formula	space group	case	method	remark	result	experimental value
nickel monoaluminide (NiAl)	Pm-3m, No. 221	unsupported (110) film with a thickness of 0.61 nm, made, d = 3 ML, current parallel to [1-10], T = 300 K	PBEsol on rescaled r2SCAN geometries	not checked against measurements	ballistic conductance per width (Fermi level shifted by -0.2 eV) 7.07 G₀/nm; ballistic conductance per width (Fermi level shifted by -0.1 eV) 6.95 G₀/nm; ballistic conductance per width (Fermi level shifted by +0.1 eV) 7.63 G₀/nm; ballistic conductance per width (Fermi level shifted by +0.2 eV) 8.11 G₀/nm	-
monoclinic (P21/c) ZrO2 with Ge on 6.25% of the cation sites, with the dopants filling adjacent cation planes in turn, normal to the polar phase's b axis	-	stress-free, Zr30Ge2O64 cell	PBEsol	not checked against measurements	shortest edge of the pseudocubic cell 5.119 Å; middle edge of the pseudocubic cell 5.161 Å; longest edge of the pseudocubic cell 5.334 Å	-
(CH3)2NNH2(a) → N(CH3)2(a) + NH2(a) on the copper (111) surface	-	-	harmonic transition-state theory on RPBE//rev-vdW-DF2	-	log10 of the backward rate constant in s⁻¹ (300 °C, per site at unit coverages) 3.1; log10 of the reaction probability per collision from the gas (300 °C) -12.5	-
Bi_6 cluster on Si(100)-(2×1) with H on both dimer atoms, one apiece	-	-	r2SCAN+rVV10	this method missed its lab check; reactions weren't searched for, so a lower one may exist	energy of a form that breaks surface bonds, relative to the lowest intact form 0.04 eV	-
CrB-type scandium monosilicide	-	-	RPBE + Boltzmann transport	the same calculation in r2SCAN missed its lab check	phonon-limited resistivity at 373 K (along a) 66.8 μΩ cm; phonon-limited resistivity at 373 K (along b) 42.3 μΩ cm; phonon-limited resistivity at 373 K (along c) 12.3 μΩ cm; phonon-limited resistivity at 373 K (averaged over directions) 25.0 μΩ cm	-
the gas-phase dissociation MoBr2(CO) → MoBr(CO) + Br	-	-	CCSD(T)//ωB97X-D3(BJ)	not checked against measurements	bond dissociation energy at 0 K 2.93 eV	-
amorphous phase of In-Ga-Zn-O with 4:1:1 cation stoichiometry	-	Zn atom (neighbours O at 1.90, 1.96, 2.02 and 2.08 Å; nearest metal Ga at 2.93 Å; 3.48 Å from the defect) at interstitial H (charge +1; as a hydroxyl; nearest metals Zn at 2.3 Å, In at 2.6 Å, Ga at 2.7 Å, In at 2.7 Å and In at 2.9 Å)	LAK on r2SCAN geometries	such values missed their lab check; a learned potential made the glass; includes a lasting rearrangement of the glass	quadrupole coupling C_Q of ⁶⁷Zn -24.2 MHz; field-gradient asymmetry η 0.17	-
a-InGaZnO4 model prepared by cooling at 270 K/ps	-	Zn atom (bonded to 4 O; 3.83 Å from the defect) at interstitial H (charge -1; as H on metal; nearest metals Zn at 1.7 Å, Zn at 1.7 Å, Zn at 2.4 Å, Zn at 2.5 Å and Zn at 3.0 Å)	r²SCAN	not checked against measurements; a learned potential made the glass; usually not the lowest form at this charge; without the cell's charged background, about 0.2 eV higher per unit of positive charge; with the core hole its sign may differ	initial-state Zn 1s binding-energy shift (relative to its element's mean in the defect-free film) -0.42 eV; initial-state Zn 1s binding-energy shift (relative to the same atom without the defect) -0.35 eV	-
interstitial N at the coincidence interface of B20 CoSi(001) with Ti-terminated TiN(111)	-	ground-state solute site, one solute per 1.15 nm² of interface, lattice-matched at 6:15 surface cells with a 0° twist, TiN strained by 1.5% and -2.4%	r²SCAN	an idealized interface, with no sites tried inside the TiN; the host has moments that may be an artifact; the interface was relaxed in a higher electronic state	shortest N-Si distance from the solute 1.76 Å; shortest N-Co distance from the solute 1.86 Å; shortest N-Ti distance from the solute 1.94 Å; Bader charge of the N solute -1.91 e; Voronoi volume of the N solute 8.5 Å³	-
amorphous phase of In-Ga-Zn-O with 3:1:1 cation stoichiometry	-	In atom (bonded to 6 O; 2.83 Å from the defect) at interstitial H (charge +1; as a hydroxyl; nearest metals In at 2.6 Å, In at 2.7 Å, In at 2.8 Å, Ga at 2.8 Å and In at 3.0 Å)	r²SCAN	such values missed their lab check, which had only other elements; a learned potential made the glass	quadrupole coupling C_Q of ¹¹⁵In -300 MHz; field-gradient asymmetry η 0.64	-
PtSi	Pnma	free-standing 0.62 nm diameter [001] nanowire, 12 atoms per repeat, as Pt6Si6	RPBE on rescaled r2SCAN geometries	partly reconstructed from the ideal cut	calculated band gap 0.12 eV	undoped PtSi (B31, Pnma): band gap = 0 eV (a metal, no gap)
HCl on Cl-precovered Ir(111) (7.8 Cl/nm²)	-	lateral cell area: 1.03 nm²	optB88-vdW//rev-vdW-DF2	the same calculation in rev-vdW-DF2 missed its lab check on clean surfaces; the search may have missed a lower arrangement of the layer	adsorption energy (negative if bound) -0.26 eV	-
carbon–rhodium neutral-atom pair in isolation	-	pair energy minus the sum of the isolated-atom energies, lowest state found	scalar-relativistic MP2	not checked against measurements	interaction energy (0.45 Å apart) 749.9 eV; interaction energy (0.5 Å apart) 556.8 eV; interaction energy (0.6 Å apart) 316.4 eV; interaction energy (0.7 Å apart) 175.2 eV; interaction energy (0.8 Å apart) 94.00 eV; interaction energy (0.9 Å apart) 48.93 eV	-
m-hafnium oxide	-	Tc at the Hf position, total magnetization (μB): 1 for q = -2, 0 for q = -3	r²SCAN	one charge is never the lowest (negative U)	mass-weighted displacement ΔQ between the charge states (-2/-3) 6.87 amu^½ Å; largest displacement of an atom between the charge states (-2/-3) 0.81 Å	-
amorphous In-Ga-Zn oxide (In:Ga:Zn = 2:1:3)	-	In atom (neighbours O at 2.08, 2.13, 2.13, 2.15 and 2.33 Å; nearest metal Zn at 2.99 Å; 5.32 Å from the defect) at an O vacancy (charge +1; the missing O was bonded to 2 In, 1 Ga and 1 Zn; nearest metals In at 1.9 Å, Zn at 2.2 Å, Ga at 2.3 Å, In at 2.8 Å and Zn at 3.7 Å)	r²SCAN	not checked against measurements; a learned potential made the glass; this method's Ga and In couplings were 30 to 70% too small in two measured radicals; the isotropic part lacks core polarization; this form is never the stable one in HSE06	isotropic ¹¹⁵In hyperfine coupling 51.4 MHz; principal ¹¹⁵In hyperfine value (smallest in size) 50.3 MHz; principal ¹¹⁵In hyperfine value (middle in size) 50.4 MHz; principal ¹¹⁵In hyperfine value (largest in size) 53.5 MHz	-
C8H5O4⁻ dissolved in water	-	singlet, protonated at carboxyl O; ligand, in any protonation state: phthalate	B3LYP-D4/C-PCM with 12 explicit outer waters	-	mean number of hydrogen bonds donated to the outer waters 1; mean number of hydrogen bonds accepted from the outer waters 5.3	-
the gas-phase dissociative ionization e⁻ + ReOF3 → ReF3 + O⁺ + 2 e⁻	-	-	CCSD(T)//ωB97X-D3(BJ)	not checked against measurements; a large triples correction	thermochemical threshold energy at 0 K 19.70 eV	-
the gas-phase dissociation NiCl2(cod)⁺ (rearranged) → NiCl2 + cod⁺	-	cod: 1,5-cyclooctadiene	ωB97M-V//ωB97X-D3(BJ)	not checked against measurements; spin-contaminated	dissociation energy at 0 K 1.33 eV	-
H-passivated Si0.5Ge0.5(001)-(2×1) strained to the Si lattice constant (−2.0%)	-	reaction Si2H6(g) + H* → SiH3* + SiH4(g) (exchange with a surface group; the molecule's Si atom gives one of its own H atoms to the leaving group, and takes the surface's) at a surface Si atom, lateral cell area of 2.36 nm²	ωB97M-V//r2SCAN+rVV10	not checked against measurements; one random arrangement of the alloy	activation barrier (from the adsorbed state) 1.91 eV; transition-state energy (relative to the separated reactants) 1.41 eV; reverse barrier (from the adsorbed products) 1.95 eV; overall barrier (largest rise from any state to a later one, desorption included) 1.91 eV	-
OH/NH-terminated β-Si3N4(0001) (6.0/6.0 per nm²) after swapping 6.0 OH per nm² for F	-	reaction OH(surface) + 1/2 F2(g) → F(surface) + 1/2 O2(g) + 1/2 H2(g), A = 1.50 nm² per surface cell	RPBE//r2SCAN+rVV10	not checked against measurements; the starting surface has a lower form	mean reaction energy (from zero up to this coverage) -0.80 eV	-
aluminum nitride (AlN)	-	point defect B_Al, charge +1, spin 1/2, about Cs symmetry, nucleus: Al with 4 N at 1.87 to 1.90 Å, 1.9 Å from the atom with the most spin	HSE06	-	quadrupole coupling eQVzz/h of ²⁷Al 5.46 MHz; field-gradient asymmetry η 0.10; net spin on the atom (in its Voronoi cell) 0.002 electrons; net s spin on the atom (in its PAW sphere) -0.003 electrons; net p spin on the atom (in its PAW sphere) -0.004 electrons; net d spin on the atom (in its PAW sphere) 0.004 electrons	-
interstitial oxygen atom in a metal–insulator–metal structure of orthorhombic Hf0.5Zr0.5O2 and W(001) electrodes	-	6.6 Å from the electrode's outer plane at interface 1, in the orthorhombic Hf0.5Zr0.5O2, 7.5×10¹³ per cm²	HSE06	one site in one model; the defect moves or rebonds away from this site	number of Bader electrons that the electrode gains from the defect -0.91; length of the O atom's shortest bond, to Hf 2.14 Å; Bader charge of the O atom -1.41 e	-
sodium–argon neutral-atom pair in isolation	-	lowest electronic state found, classical scattering, repulsive part of the potential, vs. center-of-mass energy	scalar-relativistic Hartree-Fock	not checked against measurements	momentum-transfer cross section (at 100 eV) 2.89 Å²; momentum-transfer cross section (at 300 eV) 1.46 Å²; momentum-transfer cross section (at 1000 eV) 0.673 Å²; momentum-transfer cross section (at 3000 eV) 0.268 Å²	-
monoanion [GaCl3(OH)]⁻ in water solution	-	singlet, tetrahedral structure	B3LYP-D4/C-PCM with no outer waters	-	shortest bond length from Ga to Cl 2.224 Å; longest bond length from Ga to Cl 2.231 Å; bond length from Ga to hydroxide 1.842 Å	-
gas-phase reaction Mg(vinyl)2 → Mg(vinyl) + vinyl	-	-	ωB97M-V//PBE0-D3(BJ)	not checked against measurements	bond dissociation enthalpy at 298 K 306.3 kJ/mol; Gibbs energy of reaction at 298 K and 1 bar 261 kJ/mol; Gibbs energy of reaction at 500 K and 1 bar 228 kJ/mol; Gibbs energy of reaction at 700 K and 1 bar 195 kJ/mol	-
dissociative electron ionisation of an isolated InH2 molecule into InH⁺, atomic hydrogen and 2 outgoing electrons	-	-	CCSD(T)//ωB97X-D3(BJ)	not checked against measurements	thermochemical threshold energy at 0 K 9.40 eV	-
oxygen vacancy near the a-ZrO2/a-SiO2 interface	-	3.1 Å from interface 1 in a-SiO2, coordinated by 2 Si	HSE06	one site in one model	net spin moment (charge state +2) 0.00 μB; shortest distance across the vacancy, Si-Si (charge state +2) 4.22 Å	-
low quartz (silica)	-	O_i–O_i pair, charge 0, spin 1, about C1 symmetry, nucleus: O with 1 O at 1.20 Å, part of the defect and with the most spin	PBEsol on HSE06 geometries	-	isotropic ¹⁷O hyperfine coupling a -11.5 MHz; axial ¹⁷O hyperfine coupling b (A∥ = a + 2b) 44.1 MHz; quadrupole coupling eQVzz/h of ¹⁷O -8.46 MHz; net spin on the atom (in its Voronoi cell) 0.969 electrons	-
ruthenium (Ru)	P63/mmc, No. 194	(0001) cleavage through a layer of interstitial B, 1 B per 4 primitive in-plane unit cells (planar density 3.95 × 10¹⁴ cm⁻²), electrically neutral cell, cleaved between layers initially 2.13 Å apart, B on the relaxed fracture surface	r²SCAN	-	Bader charge of B 0.06 e; shortest B-Ru distance 2.012 Å; height of B above the outermost host atom 1.16 Å	-
SiO2 on Si(111)	-	Si atom (bonded to 1 H at 1.50 Å, 1 O at 1.75 Å and 3 Si at 2.35 to 2.54 Å; bonded to the added H; 0.4 Å into the Si from the interface) at interstitial H (charge -1; 0.6 Å into the amorphous SiO2 from the interface) in a stack	HSE06	one small model of the interface	intrinsic-atomic-orbital (IAO) charge of Si (ground state) 0.54 e	-
SiOCH(CH2N(CH3)2)(CH3)(ads) on Ni2Si(100) with Ni surface termination (δ phase, axis convention b < a < c)	-	-	rev-vdW-DF2	-	shortest bond from adsorbate N to surface Ni 2.07 Å; shortest bond from adsorbate Si to surface Ni 2.27 Å; shortest bond from adsorbate Si to surface Si 2.55 Å; longest C-C bond length within the adsorbate 1.54 Å; longest C-N bond length within the adsorbate 1.50 Å; C-O bond length within the adsorbate 1.44 Å	-
TiO2 in the rutile structure with Ti partially replaced by Y and Ta (1 and 1, respectively, in 16 formula units)	-	minimum-energy configuration among those examined, no residual stress, sp. gr. Cm, rutile parent-cell axes (a ≤ b)	PBEsol	the same calculation in PBEsol on the r2SCAN+rVV10 structure missed its lab check; the rutile cell can't hold a distortion that may lower it	optical permittivity along a 6.87; optical permittivity along b 6.87; optical permittivity along c 7.92	-